Simulation summary

Within r2SCAN, La substituting for Th (La_{Th}) in SnPdTh (F-43m, #216) (1 in 8) is found to have a lattice parameter a of 6.789 Å, a mean distance between the dopant and its 4 nearest neighbours of 3.012 Å and a ΔV_atom/V_atom of 0.428 %.
Cd substituting for Ga (site 1 of 2) in GaAl3N4 (Cm) (1 in 4) was studied in r2SCAN, where its lattice parameter a equals 10.17 Å, its unit-cell edge length b equals 6.272 Å, its c-axis lattice parameter equals 7.454 Å, its mean distance between the dopant and its 4 nearest neighbours equals 2.180 Å and its ΔV_atom/V_atom equals 2.433 %.
P substituting for S (P_{S}) in 3R-tantalum carbosulfide (R-3m, #166) (1 in 14) was studied in PBE+D3(BJ), where its lattice parameter a equals 3.256 Å, its c-axis lattice parameter equals 25.07 Å, its mean distance between the dopant and its 3 nearest neighbours equals 2.513 Å and its ΔV_atom/V_atom equals -0.468 %.
Ga substituting for C (Ga_{C}) in PtRb2C2 (P-3m1, #164) (1 in 12) was studied in PBE, where its lattice parameter a equals 5.592 Å, its c-axis lattice parameter equals 5.277 Å, its mean distance between the dopant and the closest atom equals 1.831 Å and its ΔV_atom/V_atom equals 5.751 %.
Within PBE, Si substituting for Ga in zinc-blende GaP (F-43m) (1 in 16) is found to have a lattice parameter a of 5.498 Å, a mean distance between the dopant and its 4 nearest neighbours of 2.300 Å and a ΔV_atom/V_atom of -0.401 %.
Within PBE, indium arsenide is found to have a lattice parameter a of 6.190 Å, a ρ_calc of 5.313 g/cm3, an average nearest-neighbor distance ⟨dNN⟩ of 2.680 Å and a minimum nearest-neighbour distance of 2.680 Å. Measurements on it find a = 6.058 Å (zincblende, ambient conditions) and a density of 5.667 g/cm³ (zincblende).
Br substituting for Se (Br_{Se}) (site 2 of 4) in Hf3WSe8 (Pmm2, #25) (1 in 16) was studied in r2SCAN+D3(BJ), where its lattice parameter a equals 3.539 Å, its unit-cell edge length b equals 13.01 Å, its c-axis lattice parameter equals 6.197 Å, its mean distance between the dopant and its 3 nearest neighbours equals 2.782 Å and its ΔV_atom/V_atom equals -0.217 %.
Within PBEsol, Na substituting for Ca (Na_{Ca}) in Pd5Ca (P6/mmm, #191) (under +1.6% of biaxial strain in the (0001) plane, 1 in 6) is found to have a lattice parameter a of 5.341 Å, a c-axis lattice parameter of 4.332 Å, a mean distance between the dopant and its 18 nearest neighbours of 3.325 Å and a ΔV_atom/V_atom of -0.127 %.